{"compound": "PtCuAl", "space_group": "P-3m1", "method": "r2SCAN+SOC", "theoretical E_g [eV]": 0.00}
{"compound": "Rb3BiF6", "space_group": "No. 146", "method": "GGA-PBEsol", "theoretical E_g [eV]": 4.89}